Simulation summary

Zr6Mo3W (space group Amm2) was studied in r²SCAN, where its average bond length from Mo to its 8 closest atoms equals 2.885 angstrom. TiMo₂Se₃Te₃ (space group Cm, #8) was studied in r2SCAN+rVV10, where its average bond length from Mo to its 8 closest atoms equals 2.704 angstrom.